Calculated properties

huntite-type yttrium ferroborate [R32]
functional: HSE
theoretical electronic band gap: 3.78 eV

ordered MnCoNiIn0.5Ga0.5 [P-4m2]
functional: r²SCAN
reflectance at 450 nm: 41 %
reflectance at 550 nm: 53 %
reflectance at 633 nm: 56 %
reflectance at 650 nm: 56 %

Ca2AgAu3Sn4 [P-4m2]
functional: r²SCAN
electron occupation of the 5p subshell per tin atom: 3.2
centroid of the occupied Sn 5p PDOS (EF = 0): -3.02 eV

ZrRhSi3 [Cmmm]
functional: r²SCAN
E_f: -0.69 eV atom⁻¹

sulphur (S) [P3121]
functional: r2SCAN+rVV10
theoretical lowest direct bandgap: 2.47 eV

Ti2Ir2PdCuAl2 [P-4m2], 193Ir Mössbauer spectrum
functional: r²SCAN
average isomer shift relative to Ir metal: 1.28 mm/s

MgPtSi [Pnma]
functional: r²SCAN
ε2^inter(0.5 eV): 28
ε2^inter(0.75 eV): 28
ε2^inter(1 eV): 28
ε2^inter(1.25 eV): 26
ε2^inter(1.5 eV): 25
ε2^inter(2 eV): 18

RhPd2Pt [P63/mmc]
functional: r²SCAN
elastic modulus c11: 343 GPa
elastic modulus c12: 170 GPa
elastic modulus c13: 136 GPa
elastic modulus c33: 333 GPa
elastic modulus c44: 52.9 GPa

C2H3ClCuN [Pnma]
functional: r2SCAN+rVV10 shifted to the HSE06 gap
refractive index na at 589 nm: 2.07
nb(589 nm): 1.71
index of refraction for c-polarized light (589 nm): 1.71

K2MnCl4F2 [C2/m]
functional: r2SCAN+U shifted to the HSE06 gap
long-wavelength index of refraction: 1.83
electronic part of the relative permittivity (εel): 3.34
optical constant n at 589 nm: 1.97
double refraction at long wavelengths: 0.272
birefringence value (Δn) at λ = 589 nm: 0.435
direct absorption onset at α = 1 μm⁻¹: 2.44 eV

Ba2GaSbAs [P21/m]
functional: r2SCAN+rVV10
real dielectric function ε1(633 nm): 7.3
imaginary dielectric function ε2(633 nm): 6.3

Fe3CoRh2 [Cmmm]
functional: r²SCAN
net magnetization: 2.06 T
DOS spin polarization at EF: -69 %